Computed values

At the r²SCAN + transition-state theory with r²SCAN vibrations level, Pd2Al3 [P-3m1] (0.2 at.% excess Al) (remark: this method missed its lab check on diffusion in compounds; a lower path may exist) shows an Ea(Df.u., ⊥ c, 300 °C) for net transport of whole formula units, non-tracer of 3.00 eV, a log10 D of whole formula units (D in cm²/s, net transport, not tracer) at 100 °C, perpendicular to the c axis of -37.8, a log10 D of whole formula units (D in cm²/s, net transport, not tracer) at 300 °C, perpendicular to the c axis of -25.3, a log10 D of whole formula units (D in cm²/s, net transport, not tracer) at 400 °C, perpendicular to the c axis of -21.3, a D0 for net transport of whole formula units (not tracer), ⟂ c of 10 cm²/s and a ΔV* of the net-transport diffusivity of whole formula units (not tracer), in the basal plane of -0.05 atomic volumes.
At the DD-PBE0 on HSE06 geometries level, C at a substitutional site adjacent to an interstitial N atom in diamond cubic Si (defect charge 0, electron spin 1/2, point symmetry ~C1) shows a sum of C atomic spin populations of 0.03 electrons, a sum of N atomic spin populations of 0.02 electrons and a sum of Si atomic spin populations of 0.95 electrons.
At the r²SCAN ΔSCF on r²SCAN+rVV10 geometries level, a C atom (bonded to 3 H and Al, and to Rh of the surface; one of 2 alike) of intact adsorbed AlMe3 on clean Rh(111) (1.01 nm⁻² coverage) (remark: not checked against measurements) shows a ΔBE(C 1s) vs. C bonded to 3 H and Al in AlMe3(g) (adsorbate-free surface work function added) of -0.68 eV, an initial-state part of the C 1s shift (relative to C bonded to 3 H and Al in gaseous AlMe3, after adding the adsorbate-free surface's work function) of 2.38 eV and a final-state (screening) part of the C 1s shift (relative to C bonded to 3 H and Al in gaseous AlMe3, after adding the adsorbate-free surface's work function) of -3.06 eV.
According to DFT (PBEsol), (Sr, Ta) co-doped rutile TiO2 with 1 Sr and 2 Ta on Ti sites in 8 formula units (energetically most favorable arrangement found, stress-free monoclinic cell (Cm), referred to ideal rutile axes with a ≤ b) (remark: the same calculation in r2SCAN+rVV10 missed its lab check; the cell is polar, so this may be a frozen ferroelectric's response; undoped rutile TiO2 comes out much too soft) has a soft-mode wavenumber along a of 200 cm⁻¹, a soft-mode wavenumber along b of 200 cm⁻¹, a c-axis soft-mode frequency of 112 cm⁻¹, a relative contribution of the soft mode to the lattice dielectric constant along a of 0.28, a soft-mode fraction of the ionic dielectric constant along b of 0.28 and a fraction of the c-axis ionic permittivity due to the soft mode of 0.28.
At the LDA on r²SCAN+rVV10 geometries level, a P4mm PbTiO3(001) ferroelectric capacitor with RuO2-terminated SrRuO3(001) top and bottom electrodes in short circuit (17 cation planes thick, ending in PbO, cubic perovskite SrRuO3 strained to fit the film, abrupt single-domain model, with Ba in place of all the outermost cations at its top interface) (remark: not checked against measurements; carriers spilled into the film in r2SCAN+rVV10, so barriers and fields reflect a pinned band edge, not the interface; sensitive to spin; a band edge is near the Fermi level in r2SCAN+rVV10, so carriers may spill into the film; such voltages were far off in lab checks, mostly with the wrong sign) shows a built-in potential Vbi (n-type Schottky barrier at the top electrode minus that at the bottom, at D = 0) of -0.02 V.
At the r²SCAN with semicore states level, an O atom (bonded to 2 Ga and 1 Zn at 1.85 to 1.94 Å) in amorphous In-Ga-Zn oxide (In:Ga:Zn = 1:1:4) (defect-free, quenched sample 3) (remark: such values missed their lab check; a learned potential made the glass) shows a ¹⁷O C_Q of 5.50 MHz.
At the a collision-limit estimate on r²SCAN-D4//PBE0-D3(BJ) level, the gas-phase reaction YBr3 → YBr2 + Br (remark: not checked against measurements) shows a maximum possible log10 k∞ at 200 °C, k∞ in s⁻¹ of -33.0, a maximum possible log10 k∞ at 300 °C, k∞ in s⁻¹ of -24.3 and a maximum possible log10 k∞ at 400 °C, k∞ in s⁻¹ of -18.1.
According to DFT (PBEsol), wurtzite-type GaN substituted with zinc on 12.5% of the cation sites and compensating nitrogen vacancies on 4.17% of the nitrogen sites (fully relaxed, single Ga42Zn6N46 SQS) (remark: the same calculation in HSE06 missed its lab check) has a theoretical band-gap energy (counting any defect levels) of 0.62 eV.
According to hybrid DFT (HSE06), oxygen interstitial close to the amorphous Al2O3/amorphous InGa3Zn2O8 interface (0.9 Å into the amorphous InGa3Zn2O8 from interface 2, bonded to 1 Al + 1 Ga + 1 O at charge +2, bonded to 1 Ga + 1 In + 1 Zn at charge -2) (remark: one site in one model; this method missed its lab check) has an effective correlation energy U for defect charge q = +1 of -0.29 eV.
At the ωB97M-V/SMD//B3LYP-D4 with 12 explicit outer waters level, [Sc(C3H2O4)(H2O)4]+ (solvent: water) (octahedral, singlet, ligand bound by 2 carboxyl O; ligand, in any protonation state: malonate) shows a Σq_IAO(outer H2O) of 0.52 e.
According to DFT (r2SCAN), Ru [P6_3/mmc] (compressive loading in the [10-10] direction, uniaxial stress state) has a lowest phonon frequency at 8% compressive strain (small-supercell wavevectors, translational modes excluded, negative if imaginary) of 2.92 THz and a lowest phonon frequency at 10% compressive strain (small-supercell wavevectors, translational modes excluded, negative if imaginary) of 0.53 THz.
At the HSE06 ΔSCF on r²SCAN+rVV10 geometries level, an S atom (in CH3O3S; bonded to 3 O and C) of reacted MeSO3H (split into CH3O3S (on Hf) and H (on O)) on OH-terminated m-HfO2(-111) (terminal OH: 2.3 nm⁻², bridging OH: 2.3 nm⁻²) (0.76 nm⁻² coverage) (remark: not checked against measurements; other products may be lower) shows a S 2p3/2 core-level shift relative to S bonded to 3 O and C in gas-phase MeSO3H of -1.48 eV.
At the HSE06 on r²SCAN geometries level, an O atom (bonded to 2 In and 1 Ga; 3.81 Å from the defect) at interstitial H (charge +1; as a hydroxyl; nearest metals Ga at 2.3 Å, In at 2.8 Å, In at 2.9 Å, In at 3.2 Å and In at 3.3 Å) in a-InGaZnO4 (low density, 5.53 g/cc) (remark: such values missed their lab check; a learned potential made the glass) shows a ¹⁷O C_Q of 6.27 MHz.
According to optB88-vdW//rev-vdW-DF2, the reaction Ni(iPr-amd)2* → Ni(iPr-amd)* + iPr-amd* on Al/Ni-terminated NiAl(110) (iPr-amd: N,N'-diisopropylacetamidinate) (remark: the same calculation in rev-vdW-DF2 missed its lab check; the barrier may be far too high, as the path may not begin at the reactant's lowest pose; only an estimate, as no saddle converged) has a forward barrier Ea,fwd, referenced to the adsorbed reactant of 1.04 eV and an ETS relative to the gas-phase reactant of -1.32 eV.
According to DFT (r2SCAN), Si substituting for Ga adjacent to a native O interstitial in β-Ga2O3 [C2/m] (ground-state structure at each charge state q) (remark: not checked against measurements) has a trap level Et − Ev (-1/+1) of 1.90 eV, a pressure coefficient of the energy separation from the VBM up to the (+1/-1) level of -1 meV/GPa and a pressure coefficient of EC − ε(+1/-1) of 46 meV/GPa.
According to transition-state theory on rev-vdW-DF2//r²SCAN+rVV10, tetrakis(ethylmethylamido)hafnium adsorbed on a full inhibitor layer of bis(dimethylamino)dimethylsilane (bound by SiMe2(NMe2)2 → SiC4H12N* + C2H6N*; 1.3 per nm²), less one molecule per cell, on bare W(110) (1.48 nm² cell) (remark: not checked against measurements; with estimated vibrations) has an Ea(molecular desorption, 250 °C) in the Arrhenius rate law of 1.83 eV, a log10 of the first-order rate constant for molecular desorption in s⁻¹ at 150 °C of 2.3, a log10 of the first-order rate constant for molecular desorption in s⁻¹ at 250 °C of 6.5 and a log10 of the first-order rate constant for molecular desorption in s⁻¹ at 350 °C of 9.3.